DFT results

tetragonal Au₂CaO₈Sr₄ (space group I4/mmm); r2SCAN shifted to the HSE06 gap; refractive index at long wavelengths: 2.09; electronic permittivity: 4.37; refractive index at 589 nm: 2.16; birefringence at long wavelengths: 0.225; birefringence at 589 nm: 0.264; Abbe number: 23
Rb2EuBr4 (space group Pbam); r2SCAN+rVV10; hole mass (along c): 47 m_e
triclinic C₁₂H₁₇N₃O₃ (space group P1̄); r2SCAN+rVV10; mean Bader charge (C): 0.26 e; mean Bader charge (H): 0.09 e; mean Bader charge (O): -0.78 e; mean Bader charge (N): -0.78 e
tetragonal Ca₂GaGe₃Ni₄ (space group P4̄m2); r2SCAN meta-GGA; plasma frequency: 4.67 eV; rms Fermi velocity: 4.72 ×10⁵ m/s; resistivity times mean free path: 11.0 ×10⁻¹⁶ Ω m²; lowest plasma frequency: 3.74 eV; highest plasma frequency: 5.08 eV; resistivity times mean free path along best axis: 9.05 ×10⁻¹⁶ Ω m²
tetragonal Cl₄PbPd (space group I4̄m2); HSE06 hybrid DFT; theoretical least direct gap: 2.91 eV; theoretical band gap with spin-orbit coupling: 2.24 eV; theoretical least direct gap with spin-orbit coupling: 2.24 eV
LaMnC (space group P-1); r2SCAN meta-GGA; nearest neighbours (Mn–C): 1.92 Å; nearest neighbours (La–C): 2.67 Å
tetragonal Pd₉Ti₂Zn (space group P4/mmm); r2SCAN meta-GGA; permittivity at 633 nm (ε1): -2.9; permittivity at 633 nm (ε2): 45
orthorhombic Ca₂Ge₃Pt₄ (space group Cmce); r2SCAN meta-GGA; colour CIELAB (L*): 78; colour CIELAB (a*): 1; colour CIELAB (b*): 11; colour CIELAB (C*): 11
BaZrSb2 (space group R-3m); r2SCAN+rVV10; mean Bader basin volume (Ba): 28.7 Å³; mean Bader basin volume (Zr): 16.9 Å³; mean Bader basin volume (Sb): 41.5 Å³
orthorhombic FeLaNi (space group Imma); r2SCAN meta-GGA; elastic constant (C44): 35.6 GPa; elastic constant (C55): 15.7 GPa; elastic constant (C66): 18.8 GPa
hexagonal Hf₅SeSn₃ (space group P6₃/mcm); r2SCAN meta-GGA; nearest neighbours (Hf–Se): 2.71 Å; nearest neighbours (Hf–Sn): 2.89 Å; nearest neighbours (Hf–Hf): 2.99 Å
orthorhombic antimony selenobromide (space group Pnma); r2SCAN+rVV10; electrons per atom (filled shells, Sb 5s): 1.9; band centre from the valence band top (filled shells, Sb 5s): -7.91 eV; electrons per atom (filled shells, Sb 5p): 2.4; electrons per atom (filled shells, Se 4p): 4.4; band centre from the valence band top (filled shells, Se 4p): -2.33 eV; electrons per atom (filled shells, Br 4p): 5.4
triclinic C₈H₇Br₃N₂O₃ (space group P1̄); r2SCAN+rVV10; nearest neighbours (C–Br): 1.86 Å
tetragonal AlCs₅H₈ (space group I4̄); r2SCAN+rVV10; electron mass (in the ab plane): 2.1 m_e; electron mass (along c): 1.2 m_e
rhombohedral AgPS₂ (space group R3̄); r2SCAN meta-GGA; hydrostatic bulk modulus: 28.4 GPa
PbIn2UBr8 (space group P-1); r2SCAN+U shifted to the HSE06 gap; refractive index at long wavelengths: 2.01; electronic permittivity: 4.05; refractive index at 589 nm: 2.19; birefringence at long wavelengths: 0.141; birefringence at 589 nm: 0.355; onset of direct absorption at 1 per μm: 2.15 eV